First-principles data

| Crystal | Symmetry | Theory | Maximum site-projected spin moment [μ_B] |
|---|---|---|---|
| HoOF | R-3m | HSE06 hybrid DFT | 3.956 |